tetragonal Co$_8$FeS$_2$Se$_6$ in No. 139 by DFT-PBEsol (remark: doubtful: the cell and its end members may not have kept one structure) → ΔH$_{mix}$ relative to FeCo$_8$S$_8$ (Fm$\bar{3}$m) and FeCo$_8$Se$_8$ (Fm$\bar{3}$m) 11.16 meV per atom